Simulation summary

formula, symmetry, functional, volume [Å³/atom]
VAcLiN3, No. 63, DFT (r2SCAN), 12